Calculated properties

| crystal | space group | case | functional | remark | ΔE_sub [eV] |
|---|---|---|---|---|---|
| Rb₃IrO₄ | I4/mmm | Pt incorporated on the Ir sublattice (Pt_{Ir}), sublattice concentration 1/4 | vdW-DF2 | doubtful: it includes the strain energy of another functional's geometry | 1.3 |